First-principles data

* BaFNiP (P4/nmm, #129), +0.8% (001) biaxial strain: r2SCAN+SOC volume 19 Å³/atom
* AlGa₆N₈Y (P4̄2m, #111): r2SCAN+SOC volume 12 Å³/atom